unfunctionalized TiN(100), ordered monolayer of the alcohol C18H38O (R-OH → RO* + ½ H2, R = octadecyl), 4.48 molecules/nm², 2 per cell | BEEF-vdW on rev-vdW-DF2 geometries (remark: this kind of calculation missed its lab check; such changes were mostly too negative) | work function shift relative to the uncoated surface: 0.21 eV
bare Ag(111), ordered monolayer of the carboxylic acid C7H5F9O2 (R-COOH → RCOO* + ½ H2, R = 1H,1H,2H,2H-perfluorohexyl), 2.32 molecules per nm², 1 per cell | BEEF-vdW on rev-vdW-DF2 geometries (remark: this kind of calculation missed its lab check; such changes were mostly too negative) | work function shift relative to the uncoated surface: -0.31 eV
uncoated rutile-phase SnO₂(110), ordered monolayer of the thiol C11H24S (R-SH → RS* + H*, R = undecyl, H* on a surface anion), 2.33 molecules/nm², 1 per cell | optB88-vdW on rev-vdW-DF2 geometries (remark: this kind of calculation missed its lab check; sensitive to the slab's thickness; such changes were mostly too negative) | WF shift vs. uncoated substrate (flat-band vacuum-level step): -1.15 eV
clean Ir(111) single-crystal surface, ordered monolayer of the carboxylic acid C13H23F3O2 (R-COOH → RCOO* + ½ H2, R = 12,12,12-trifluorododecyl), 3.14 molecules/nm², 1 per cell | rev-vdW-DF2 (remark: this kind of calculation missed its lab check; such changes were mostly too negative) | work function shift relative to the uncoated surface: -1.27 eV
unfunctionalized GaN(101̄0), ordered monolayer of the phosphonic acid C11H25O4P (R-PO(OH)2 → RPO3H* + H*, R = 11-hydroxyundecyl, H* on a surface anion), 4.06 molecules/nm², 2 per cell | optB88-vdW on rev-vdW-DF2 geometries (remark: this kind of calculation missed its lab check; such changes were mostly too negative; protons moved, so the layer isn't quite the equation's product) | WF shift vs. uncoated substrate (flat-band vacuum-level step): 1.43 eV
bare monoclinic ZrO₂(001) substrate, ordered monolayer of the thiol C8H18S (R-SH → RS* + H*, R = octyl, H* on a surface anion), 2.48 molecules/nm², 2 per cell | BEEF-vdW on rev-vdW-DF2 geometries (remark: this kind of calculation missed its lab check; such changes were mostly too negative; the surface may rebuild to a lower form; includes a rearrangement of the surface) | WF shift vs. uncoated substrate (flat-band vacuum-level step): -0.61 eV
bare tetragonal SrTiO3(001), SrO-ended, ordered monolayer of the alcohol C18H38O (R-OH → RO* + H*, R = octadecyl, H* on a surface anion), 4.95 molecules/nm², 3 per cell | BEEF-vdW on rev-vdW-DF2 geometries (remark: this kind of calculation missed its lab check; such changes were mostly too negative) | WF shift vs. uncoated substrate (flat-band vacuum-level step): 1.93 eV
bare wurtzite ZnO(10-10), ordered monolayer of the sulfonic acid C18H38O3S (R-SO3H → RSO3* + H*, R = octadecyl, H* on a surface anion), 3.98 molecules per nm², 2 per cell | rev-vdW-DF2 (remark: this kind of calculation missed its lab check; such changes were mostly too negative) | WF shift vs. uncoated substrate (flat-band vacuum-level step): -0.12 eV
clean Au(111) single-crystal surface, ordered monolayer of the amine C6H7N (R-NH2 → RNH2*, R = phenyl), 3.92 molecules/nm², 2 per cell | BEEF-vdW on rev-vdW-DF2 geometries (remark: this kind of calculation missed its lab check; such changes were mostly too negative; without the herringbone reconstruction; not every molecule is bonded to the surface) | work function shift relative to the uncoated surface: -1.24 eV
clean Cu(100) single-crystal surface, ordered monolayer of the thiol C11H22S (R-SH → RS* + ½ H2, R = undec-10-enyl), 5.26 molecules/nm², 2 per cell | rev-vdW-DF2 (remark: this kind of calculation missed its lab check; without the metal adatoms that real thiolates bind; such changes were mostly too negative) | work function shift relative to the uncoated surface: -1.43 eV
uncoated rutile-phase TiO₂(110), ordered monolayer of the thiol C10H5F17S (R-SH → RS* + H*, R = 1H,1H,2H,2H-perfluorodecyl, H* on a surface anion), 2.61 molecules/nm², 1 per cell | rev-vdW-DF2 (remark: this kind of calculation missed its lab check; sensitive to the slab's thickness; such changes were mostly too negative) | WF shift vs. uncoated substrate (flat-band vacuum-level step): 0.23 eV
clean Rh(111) single-crystal surface, ordered monolayer of the amine C6H7N (R-NH2 → RNH2*, R = phenyl), 4.6 molecules/nm², 2 per cell | rev-vdW-DF2 (remark: this kind of calculation missed its lab check; such changes were mostly too negative; not every molecule is bonded to the surface) | work function shift relative to the uncoated surface: -1.87 eV